{"formula": "solid Ru(tmeda)(acac)2", "case": "molecular crystal, sp. gr. P-1, Z(primitive) = 2", "xc": "PBE0-D4//rev-vdW-DF2", "remark": "the same calculation in rev-vdW-DF2 missed its lab check on differences between like compounds", "E_sub (no ZPE or thermal corrections) [kJ mol⁻¹]": 112.9, "molar enthalpy of sublimation at T = 298 K, taken as the electronic sublimation energy minus 2RT [kJ mol⁻¹]": 107.9, "ΔE_disp (D4 part of the static sublimation energy) [kJ mol⁻¹]": 129.3}
{"formula": "4H-carborundum", "case": "Bi on the C site, 4H, hexagonal C site, charge state +1", "xc": "DFT-HSE06", "remark": "from a small supercell, whose images affect the defect strongly", "distance between Bi and its 3 nearest Si neighbours [Å]": 2.32, "longitudinal force constant Φ_L(Bi–Si) for the 3 Si atoms nearest to Bi [eV/Å²]": 19.3, "interatomic distance r(Bi–Si) to the 4th closest Si atom [Å]": 2.34, "k_stretch(Bi–Si) for the 4th nearest Si [eV/Å²]": 17.6}